Computed values

Within HISS, TiAl3Co4 (Im-3m) is found to have a N(E) within ~0.4 eV of EF of 0.382 states/eV per atom and a maximum phonon frequency at Γ (simulation cell) of 406.2 cm^-1.

Within vdW-DF3-opt1, the Sc-Co-Ir compound Sc8CoIr (#2) is found to have a N(E) within ~0.4 eV of EF of 1.144 states/eV per atom and a mixing energy relative to Sc4Co and Sc4Ir in the I4/m structure of -0.178 meV/atom.

Within DFT (LDA), In2Ga3P3TeSe2 (Pmm2) is found to have a N(E) within ~0.4 eV of EF of 0.101 states/eV per atom and a mixing energy relative to In2Ga3P3Se3 and In2Ga3P3Te3 in the Pmm2 structure of -7.387 meV/atom.

tetragonal platinum(II) oxide was studied in TASK, where its N(E) within ~0.4 eV of EF equals 0.151 states/eV per atom.